Simulation summary

## hexagonal BaPtSi (P6_3/mmc, hexagonal)
r2SCAN results
net magnetization: 0.00 μB/atom

## YThRh6H2 (Fm-3m)
r2SCAN results
E_f: -0.59 eV per atom

## CsCuO (Imma)
r2SCAN+rVV10 results
computed E_g (direct): 0.71 eV

## trigonal As2PTe3I3 (P31m, trigonal)
r2SCAN results
CBM effective mass: 0.46 m_e

## orthorhombic KNa2NiSi3 (Cmcm, orthorhombic)
r2SCAN+rVV10 results
atomic volume: 23.0 A^3/atom

## hexagonal TiAlB4 (P6/mmm, hexagonal)
r2SCAN results
hyperbolic bandwidth: 0.00 eV
CIELAB chroma: 1
L*: 74
redness (a*): 0.00
CIELAB b*: 0.00
plasma energy (minimum over polarisation directions): 5.13 eV

## orthorhombic MoB (molybdenum monoboride) (Pnma, orthorhombic)
time-dependent r2SCAN results
TDDFT principal electron energy-loss peak position: 25.9 eV

## tetragonal Ta2RePd2 (I4/mmm, tetragonal)
r2SCAN, from the Fermi surface results
direction-averaged plasma frequency: 4.06 eV

## rhombohedral Ge5Te4Se (R3m, rhombohedral), temperature: 300, doping: 20
a relaxation time of 10 fs in r2SCAN with spin-orbit coupling results
peak thermoelectric power factor (PF) for electrons at 300 K with a constant relaxation time of 10 fs: 11.4 μW/(cm K²)
maximum p-type power factor at 300 K (τ = 10 fs): 6.6 μW/(cm K²)

## tetragonal BaTi2P2O (P4/mmm, tetragonal)
r2SCAN results
integrated solar absorptance A_sol of an optically flat surface: 63 %
light transmittance τ_v of a layer of thickness 200 nm under daylight illumination: 0.0 %
intermediate-to-maximum principal plasma frequency ratio: 0.96
reflectivity at 555 nm: 32 %
quasi-static Q_LSPR (−ε_1/ε_2) at 555 nm: 0.00
reflectance difference between polarizations at 555 nm: 11 points

## rhombohedral BeCN2 (R3m, rhombohedral)
r2SCAN results
clamped-ion dielectric permittivity ε(∞): 4.11
lowest optical phonon frequency ω_opt(Γ): 168 cm^-1
highest phonon frequency at Γ with the non-analytical term correction: 1574 cm^-1
average polar-mode frequency ⟨ω⟩: 494 cm^-1

## rhombohedral SbTeI (antimony telluroiodide) (R3m, rhombohedral), start: r²SCAN
GW (G0W0@r2SCAN) results
computed band-gap energy: 1.27 eV
experiment: SbTeI (phase not stated): optical gap 1.28 eV (in the basal plane, E perpendicular to c)